{"formula": "Al₂CoHf₆", "sg": "P6̄2m, No. 189", "xc": "the Boltzmann equation for a metal (on r²SCAN's electron-phonon coupling, with PBEsol's spin-orbit correction)", "mean free path of electrons at 300 K in r2SCAN, with any correction for spin-orbit coupling [nm]": 1.6, "phonon-limited resistivity at 300 K [μΩ cm]": 93.64, "resistivity at 300 K of a square wire 8 nm wide in r2SCAN, with any correction for spin-orbit coupling [μΩ cm]": 46.6, "Drude lifetime of the electrons at 300 K in r2SCAN, with any correction for spin-orbit coupling [fs]": 4.4, "ratio of the highest to the lowest resistivity by direction in r2SCAN, with any correction for spin-orbit coupling": 4.95, "phonon-limited resistivity at 300 K along the best direction in r2SCAN, with any correction for spin-orbit coupling [μΩ cm]": 43.83}
{"formula": "cobalt blue (Al₂CoO₄)", "xc": "r2SCAN", "energy of formation [eV/atom]": -2.7, "expt.": "formation enthalpy = -1946.8 kJ/mol (cubic, 298 K)"}
{"formula": "AuCu3-type YSn3", "sg": "Pm-3m", "xc": "r²SCAN with the coupling to phonons", "Sommerfeld coefficient γ in r2SCAN [mJ/(mol K²)]": 11.99}
{"formula": "CuPt-ordered GaAs₀.₅P₀.₅", "xc": "r²SCAN+rVV10", "shear modulus [GPa]": 53, "Young's modulus [GPa]": 130}
{"formula": "FeLaGe₃", "sg": "I4mm, No. 107", "xc": "r2SCAN", "net moment [μB/atom]": 0.2}
{"formula": "AlZnPS", "sg": "R3m, No. 160", "case": "(112̄3)-oriented surface", "xc": "r2SCAN", "remark": "may be polar", "surface energy [J/m2]": 1.0}
{"formula": "MnTiAs₂", "sg": "P3̄m1, No. 164", "case": "(202̄1)-oriented surface", "xc": "r2SCAN", "work function [eV]": 4.2}
{"formula": "BaO₃", "sg": "P4̄2₁m, No. 113", "xc": "r2SCAN", "density [g/cm³]": 5.28, "energy above competing phases [meV/atom]": 127, "cohesive energy [eV/atom]": 4.06}
{"formula": "TiMo", "sg": "Pm-3m", "xc": "r²SCAN+rVV10", "energy of formation [eV/atom]": 0.0}
{"formula": "Ba₃Ge₆O₉N₄", "sg": "P3, No. 143", "xc": "r2SCAN", "bulk modulus [GPa]": 76}
{"formula": "SnZrTe₄", "sg": "Cmc2₁, No. 36", "xc": "optB86b-vdW", "energy of formation [eV/atom]": -0.5}
{"formula": "CuTbOS", "sg": "P4/nmm, No. 129", "case": "temperature: 300, mass of: S, mass: 79.0", "xc": "Boltzmann equation in r²SCAN, with S's mass set to 79", "mean width of the phonons, as a share of their frequency, at 300 K by the Boltzmann equation in r2SCAN, with one element's mass changed [%]": 12.93}
{"formula": "Ga₂PdHo", "sg": "Cmcm, No. 63", "xc": "r2SCAN", "remark": "4f moments left out", "net moment [μB/atom]": 0.0}
{"formula": "Ag₂CaSi₂", "sg": "I4/mmm, No. 139", "case": "(101)-oriented surface", "xc": "r2SCAN", "work function [eV]": 2.8}
{"formula": "Gd₃AsO₇", "sg": "Pnma, No. 62", "xc": "r2SCAN", "remark": "the magnetic order is undecided", "largest atomic moment [μB]": 6.86, "magnetisation [T]": 0.00, "lead of parallel spins over the best other order [meV per magnetic atom]": -3}
{"formula": "Sr3P2", "sg": "I-42d", "xc": "strained cells' stresses (r²SCAN)", "longitudinal modulus, as AMSET was given it [GPa]": 66}
{"formula": "AlHg₂CuSe₄", "sg": "I4̄, No. 82", "xc": "r2SCAN", "volume [Å³/atom]": 25}
{"formula": "Li2ZnSnSe4", "sg": "I-42m", "xc": "r²SCAN+rVV10", "shear modulus [GPa]": 17, "Young's modulus [GPa]": 44}
{"formula": "NbVB4", "sg": "P6/mmm", "xc": "r2SCAN", "energy of formation [eV/atom]": -0.8}
{"formula": "CuCdAlTe3", "sg": "Cc", "case": "temperature: 300", "xc": "Boltzmann equation in the hybrid HSE06", "mean lattice thermal conductivity in HSE06 at 300 K [W/(m K)]": 4.22, "lattice thermal conductivity in its worst direction at 300 K by the Boltzmann equation in HSE06 [W/(m K)]": 3.86, "ratio of the best direction's lattice thermal conductivity to the worst's at 300 K by the Boltzmann equation in HSE06": 1.20, "mean width of the phonons, as a share of their frequency, at 300 K by the Boltzmann equation in HSE06 [%]": 1.60, "share of the lattice thermal conductivity that is tunnelling between modes at 300 K by the Boltzmann equation in HSE06 [%]": 2.00}
{"formula": "SnSr₄N₄", "sg": "P1̄, No. 2", "xc": "r²SCAN+rVV10", "net moment [μB/atom]": 0.0}
{"formula": "NbNaS₂", "sg": "P6₃/mmc, No. 194", "case": "carriers: electrons", "xc": "a thermal average over PBEsol's bands (fitted to HSE06's)", "electrons' conductivity mass on HSE06's bands [mₑ]": 0.619}
{"formula": "CrTi₄Ge₃", "sg": "P3̄1m, No. 162", "xc": "r2SCAN", "volume [Å³/atom]": 15}
{"formula": "Te₂O₃F₂", "sg": "P1̄, No. 2", "xc": "the Bethe-Salpeter equation for an X-ray absorption spectrum (on r²SCAN's bands)", "remark": "at one of F's 2 sites", "cross-section at the first peak of the F K edge by the Bethe-Salpeter equation [Mb]": 1.88}
{"formula": "CuPdDy₂", "sg": "P2₁/m, No. 11", "xc": "r2SCAN", "remark": "4f levels left out", "calculated band gap [eV]": 0.0}
{"formula": "B1 CaPo", "xc": "HSEsol", "calculated least direct gap [eV]": 2.44, "density [g/cm³]": 6.09, "energy above competing phases [meV/atom]": -449, "expt.": "density = 6.04 g/cm³ (halite type)"}
{"formula": "Sc2MgGe2", "sg": "P4/mbm", "case": "(110) surface", "xc": "r2SCAN", "work function [eV]": 3.5}
{"formula": "SiO2", "sg": "Fd-3m", "xc": "r2SCAN", "bulk modulus [GPa]": 158, "expt.": "SiO2 (amorphous, fused quartz): bulk modulus = 36.5 GPa"}
{"formula": "CuP₂", "sg": "P2₁/c, No. 14", "xc": "an optimally tuned hybrid (PBE-based, with a spin-orbit correction)", "calculated excess of the least direct gap over the band gap, by the optimally tuned hybrid [eV]": 0.02}
{"formula": "ordered Mg₀.₄Cd₀.₂Zn₀.₄S", "sg": "I4̄m2, No. 119", "case": "(101)-oriented surface", "xc": "r²SCAN+rVV10", "surface energy [J/m2]": 0.8}
{"formula": "CuPt2S4", "sg": "P2/m", "xc": "HSEsol", "calculated band gap [eV]": 0.9}
{"formula": "GaNi₂", "sg": "P6₃/mmc, No. 194", "xc": "a learned potential, harmonic, on a structure that the potential relaxed and DFT didn't", "lowest optical phonon at Γ (negative if imaginary) by a learned potential [cm⁻¹]": -54, "highest phonon at Γ without the LO shift by a learned potential [cm⁻¹]": 288, "lowest phonon among the waves that double the cell (negative if imaginary) by a learned potential [cm⁻¹]": -45, "most imaginary phonon (negative, or 0 if there is none) by a learned potential [cm⁻¹]": -54, "top of the phonon spectrum by a learned potential [cm⁻¹]": 309}